Simulation summary

rVV10 predicts that trigonal Nb₃S₄ in P-3m1 has a density of states within about 0.2 eV of the Fermi level of 0.346 states/eV per atom.

PET-OMat-S (machine-learned potential) gives a neutral Nb interstitial in AlNbCN in P3m1 (36-atom cell, from the pure elements) a formation energy of 1.49 eV.

r²SCAN gives In6Ga4As3P5Sb2 in Cm a mean distance from P to its 4 nearest neighbours of 2.497 Å and a mean distance from As to its 4 nearest neighbours of 2.581 Å.

LDA predicts that monoclinic WTiSn₂S₈ in C2/m has a density of states within about 0.4 eV of the Fermi level of 0.434 states/eV per atom.

TM predicts that the (111) surface plane of cubic TaH₂ in Fm-3m (slab thickness = 10.4 Å) has a calculated band gap of 0.00 eV.

GGA-PBEsol gives the Sn_{Al} defect (next to 2 Co and 6 Fe) in orthorhombic FeCoAl₂ in Pmma (sublattice concentration 1/16) a density of states within about 0.4 eV of the Fermi level of 0.751 states/eV per atom, a spin polarisation near the Fermi level of -29.11 %, a net spin moment of the cell of 2.826 μB and a largest spin moment on one atom of 0.633 μB.

GGA-PBEsol gives tetragonal VNbW₂O₁₀ in P4mm (remark: doubtful: the moment doesn't fit the electron count, so bands are partly filled on this k-mesh) a density of states within about 0.4 eV of the Fermi level of 0.258 states/eV per atom, a spin polarisation near the Fermi level of -3.92 % and a largest spin moment on one atom of 0.534 μB.

GGA-PBEsol predicts that a film, in (10-10) orientation, of Sc₃Ru₂Ir (~8 Å thick ({211} of the parent cubic lattice), outermost Ir replaced by Rh) has a work function of 3.74 eV.

HSE predicts that the B_{O} defect in anti-ThCr2Si2-type La₂BiO₂ (25% B doping) has a density of states within about 0.4 eV of the Fermi level of 0.190 states/eV per atom.

r²SCAN gives MgLa2HfO6 in R-3 a calculated smallest direct gap of 5.004 eV.

BEEF-vdW predicts that the Sb_{Te} defect (site 3 of 3) in monoclinic Mo₂V₂S₅Te₃ in Cm (sublattice concentration 1/6) has a density of states within about 0.4 eV of the Fermi level of 0.530 states/eV per atom.

optPBE-vdW gives the Al_{Si} defect (6-fold site) in rhombohedral TiCoSi₄ in R-3m (sublattice concentration 1/16) a density of states within about 0.4 eV of the Fermi level of 0.369 states/eV per atom.

HSE gives the (100) surface plane of tetragonal ZnIn₂SnSb₄ in I-42m (slab thickness = 9.6 Å) a calculated band gap of 0.76 eV.

SevenNet-0 (machine-learned potential) gives the V_{Cd}× defect (site 5 of 6) in rhombohedral Cd₆ZnTe₇ in R3m (42-atom supercell, elemental reference states) a formation energy of 1.66 eV.

BEEF-vdW predicts that triclinic BeAg₂SnTe₃S in P1 has an electron effective mass of 0.09 electron masses.

r2SCAN+rVV10 predicts that the Mn_{Zr} defect in hexagonal Zr₃Ti₃Sn₂Si in P-62m (sublattice concentration 1/9) has a density of states within about 0.4 eV of the Fermi level of 0.565 states/eV per atom, a spin polarisation near the Fermi level of 6.79 %, a net spin moment of the cell of 2.571 μB and a largest spin moment on one atom of 3.972 μB.

r²SCAN predicts that a neutral Ag vacancy in AgCuSbS4 in Imma (28-atom cell, from the pure elements) has a formation energy of 0.82 eV.

LDA predicts that the V_{Al}× defect (site 1 of 2) in rhombohedral Ga₃AlAs₄ in R3m (48-atom supercell, elemental reference states) (remark: doubtful: it includes the strain energy of another functional's geometry) has a formation energy of 3.98 eV.

rMS-RPBEl gives rhombohedral ZnHfO₃ in R-3 a formation energy of -2.43 eV per atom.

r2SCAN+rVV10 gives orthorhombic NiPtAl in Pnma a calculated band gap of 0.00 eV.

GGA-PBEsol predicts that the Bᵢ× defect in rhombohedral Hf₂V₃Co in R-3m (24-atom supercell, elemental reference states) has a formation energy of 0.38 eV.

PET-MAD-S 1.6 (machine-learned potential) predicts that tetragonal ZrVGe in I4/mmm has a formation energy of -0.74 eV per atom.

PET-OMat-S (machine-learned potential) gives the Nb_{Sc} defect (8-fold site) in tetragonal Sc₃Zn₂In in P4/mmm (sublattice concentration 1/12) a substitution energy of 1.11 eV.

LDA predicts that the Bᵢ× defect in rhombohedral Al₂B₄N₅As in R3 (48-atom supercell, elemental reference states) (remark: doubtful: it includes the strain energy of another functional's geometry) has a formation energy of 2.19 eV.

vdW-DF3-opt1 gives the (0001) surface plane of hexagonal TaZn₃ in P6₃/mmc (slab thickness = 11.1 Å) a work function of 4.44 eV.

HSE12 predicts that tetragonal InGa₂Al₂N₅ in I4mm has a calculated smallest direct gap of 3.580 eV and a hole mass (harmonic mean over directions) of 0.467 m_e.

HSE gives a neutral Sn-on-V antisite in VSnS4 in Imma (36-atom cell) a net spin moment of the cell of 5.024 μB and a largest spin moment on one atom of 1.763 μB.

r²SCAN gives Ba4Si2SeS7 in P1 a calculated band gap of 3.33 eV.

r2SCAN+D3(BJ)-ATM predicts that the In_{Te}× defect (site 1 of 3) in monoclinic In₃Ga₂Te₅ in C2/m (30-atom supercell, elemental reference states) has a formation energy of 0.66 eV.

GGA-PBEsol gives monoclinic Ga₉Al₁₆Pb₂P₁₈As₉ in Cm (dopants far apart) (remark: doubtful: the cell, or its vacuum, may be too small for this result) an interaction energy of the pair (negative for attraction) of -0.209 eV.

GGA-PBEsol gives orthorhombic Ba₂Sn₂S₃O₃ in Fmmm (remark: doubtful) a density of states within about 0.4 eV of the Fermi level of 0.292 states/eV per atom.

r2SCAN+SOC predicts that the V_{Sn}× defect in orthorhombic SnGe₅ in Pmm2 (periodic cell with 24 atoms) has a density of states within about 0.4 eV of the Fermi level of 0.217 states/eV per atom.